Simulation summary

## monoclinic Au<sub>3</sub>Ag<sub>7</sub> (space group C2/m)
r2SCAN results
bulk modulus: 118 GPa

## V6CrNi (space group Cmmm)
r2SCAN results
bulk modulus: 199 GPa